First-principles data

HCOOH adsorbed on the MeCp-precovered Rh(211) surface (1.7 MeCp/nm²), supercell area of 1.78 nm² / rev-vdW-DF2 (remark: the layer has a lower arrangement that the search missed) / net Bader charge on the adsorbate -0.06 e / work function change on adsorption -0.16 eV / highest harmonic wavenumber of the adsorbate 2992 cm-1
Ru(Me-amd)2(CO)2 adsorbed on Ru(0001) precovered with 3.8 NH per nm², 1.59 nm² cell, Me-amd: N,N'-dimethylacetamidinate / rev-vdW-DF2 / net Bader charge on the adsorbate -1.04 e / work function change on adsorption -0.59 eV / highest harmonic wavenumber of the adsorbate 3089 cm-1